{"compound": "tin silicide (SnSi2)", "space_group": "I41/amd, tetragonal", "system": "biaxially strained by -2.25% in the (001) plane, cell otherwise fixed", "method": "LDA", "remark": "doubtful: the gap is so narrow that the bands may be crossed or inverted", "calculated smallest direct gap [eV]": 0.015}
{"compound": "strontium manganese carbide (SrMn2C2)", "space_group": "I4/mmm, tetragonal", "method": "optB88-vdW", "remark": "doubtful: it relaxed to a cell whose proportions differ from the given one's by over 8%", "formation energy [eV/atom]": -0.2}
{"compound": "tin lead silicide (Sn2PbSi)", "space_group": "I-42d, tetragonal", "system": "+1% axial strain in the [110] direction", "method": "r²SCAN", "lowest optical phonon at the zone centre (negative if imaginary) [cm⁻¹]": 34.89}
{"compound": "rubidium lithium lutetium fluoride (Rb2LiLuF6)", "space_group": "Fm-3m, cubic", "method": "PET-MAD-S 1.6 (machine-learned potential)", "volume [Å³/atom]": 15}
{"compound": "Ag3SiF7", "space_group": "Cm", "method": "QSGW", "calculated band gap [eV]": 5.4}
{"compound": "ordered AlAs0.8Sb0.2", "space_group": "I-4m2, tetragonal", "method": "GGA-PBEsol", "bulk modulus [GPa]": 68}
{"compound": "Ca6S5Se", "space_group": "C2/m", "method": "BEEF-vdW", "volume [Å³/atom]": 24}
{"compound": "Y-Zn-Sn compound YZnSn2", "space_group": "P4/nmm, tetragonal", "system": "biaxially strained by +1% in the (001) plane, cell otherwise fixed", "method": "r²SCAN", "mean distance to the nearest neighbour [Å]": 2.968, "shortest distance from Sn to its first shell of neighbours [Å]": 2.798, "longest distance from Sn to its first shell of neighbours [Å]": 3.315}